Computed values

## Pd6WZn in P4/mmm, neutral W-on-Zn antisite defect, 32-site supercell
BLYP results
density of states within about 0.4 eV of the Fermi energy: 0.778 states/eV per atom

## Ta14WMo in P4/mmm, neutral Ta vacancy (site 2 of 5), 32-atom cell
LDA results
density of states within about 0.4 eV of the Fermi energy: 1.153 states/eV per atom